DFT-HSE06 run on Pb2SO5 (space group C2/m) finished: calculated band gap = 4.3 eV
PBEsol+DMFT run on Mn2SnF6 (space group P-31m), (11-20) surface, 11.1 Å film finished: largest lasting moment of a d shell in the paramagnet = 4.917 μB, largest instantaneous moment of a d shell = 4.925 μB
DFT-HSE06 run on V4Cr3Ru (space group Pmmm, No. 47), neutral vacant vanadium site (next to 6 Cr, 2 Ru and 6 V), 32-atom cell, from the pure elements (remark: doubtful: it includes the strain energy of another functional's geometry) finished: formation energy = 4.6 eV
r2SCAN+D3(BJ) run on HfSe2I2 (space group P-1) finished: electron effective mass = 1.51 m_e
r2SCAN+rVV10 run on Ti2CrRh (space group P4/mmm, No. 123) finished: density of states within about 0.4 eV of the Fermi level = 0.772 states/eV per atom
DFT-r2SCAN run on ordered Ba0.5Ca0.5Ni2Ge (space group P-6m2, No. 187), Pt incorporated on the Ni sublattice (6-fold site), 1 in 16 finished: density of states within about 0.4 eV of the Fermi level = 0.583 states/eV per atom
DFT-r2SCAN run on K3AlO3 (space group C2/m), Cd substituting for Al, 1 in 4 finished: net spin moment of the cell = 1 μB, largest spin moment on one atom = 0.389 μB
DFT-PBEsol run on Al3PAs2 (space group P63mc, No. 186) (remark: without LO-TO splitting) finished: highest zone-center phonon = 447 cm-1
r2SCAN+SOC run on Hf5Si3 (space group P63/mcm, No. 193), Sb incorporated on the Hf sublattice (15-fold site), 1 in 20 finished: substitution energy = 3.2 eV
MACE-MPA-0 (machine-learned potential) run on Li2SrO2 (space group P-3m1, No. 164) finished: bulk modulus = 73 GPa
r2SCAN+rVV10 run on Al2SnO5 (space group Cmcm, No. 63), neutral vacant O site (next to 2 Al and 1 Sn), 48-atom cell finished: calculated widest gap near the Fermi level = 3.222 eV, calculated gap between filled and empty levels = 3.222 eV
MS-B86bl run on (100)-oriented Mg3IrCu surface (space group Cmcm, No. 63), 8.9 Å film finished: work function = 3.7 eV